Crystal & Symmetry & System & Method & Remark & Result \\
\hline
AlLa2Y & I-4m2 & - & r2SCAN+SOC & doubtful: the average over energy may be far from the value at the Fermi level itself, and can even change the other way & average DOS within approximately ±0.2 eV of the Fermi level 1.301 states/eV per atom \\
tetragonal Sr$_{2}$IrH$_{5}$ & I4mm & +1.2% axial strain in the [001] direction & DFT (PBEsol) & - & calculated minimum direct band gap 0.665 eV \\
monoclinic CaTlSbBr$_{2}$F$_{4}$ & C2 & - & DFT (PBEsol) & - & calculated minimum direct band gap 3.084 eV \\
MnFe2Rh & I4/mmm & - & MACE-MPA-0 (machine-learned potential) & without LO-TO splitting & highest Γ-point phonon frequency 206 cm⁻¹ \\
cubic MgInBr$_{3}$ & Pm-3m & - & GAM & - & one-third of the trace of the high-frequency dielectric tensor 4.131; long-wavelength index of refraction (isotropic average) 2.033; Δn (n$_{e}$ − n$_{o}$) 0.000 \\
cubic MgYPdAg & F-43m & - & DFT (r2SCAN) & - & volume 20.0 Å³/atom \\
monoclinic CsLiMgTe$_{2}$ & C2/m & - & r2SCAN+rVV10 & - & effective mass of electrons 0.29 m_e \\
orthorhombic Sr$_{6}$Mg$_{3}$Zn$_{2}$Cu & Cmmm & - & hybrid DFT (HSE06) & - & average DOS within approximately ±0.4 eV of the Fermi level 0.720 states/eV per atom; highest Γ-point phonon frequency of the simulation cell 160.2 cm⁻¹; ΔH$_{mix}$ relative to Sr$_{2}$MgZn (P4/mmm) and Sr$_{2}$MgCu (P4/mmm) 3.054 meV per atom \\